Calculations on K2FePu3O12 (C2/m, No. 12) with r2SCAN+U yield a local magnetic moment on Fe of 3.91 Bohr magnetons.
Calculations on Mg6ZnCrO8 (P4/mmm) with r2SCAN+U yield a local magnetic moment on Cr of 3.22 Bohr magnetons.
Calculations on Na3Cr3USe8 (R-3m, No. 166) with r2SCAN meta-GGA yield a local magnetic moment on Cr of 3.03 Bohr magnetons and a local magnetic moment on U of 1.90 Bohr magnetons.
Calculations on Rb2EuCl4 (I4/mmm, No. 139) with r2SCAN+rVV10 yield a local magnetic moment on Eu of 6.82 Bohr magnetons.
With r2SCAN meta-GGA, we obtain for BaCa4Mg2 (Cmmm, No. 65) a local magnetic moment on Ba of 0.09 Bohr magnetons.
Calculations on Zr3NbFe8 (R3m) with r2SCAN meta-GGA yield a local magnetic moment on Nb of -0.86 Bohr magnetons.
Calculations on K2CeU2S6 (C2/m, No. 12) with r2SCAN+rVV10 yield a local magnetic moment on Ce of 1.02 Bohr magnetons and a local magnetic moment on U of 2.25 Bohr magnetons.
Calculations on Al2AmCmO6 (Imm2, No. 44) with r2SCAN meta-GGA yield a local magnetic moment on Am of -5.47 Bohr magnetons and a magnetic moment per Cm site of 6.42 Bohr magnetons.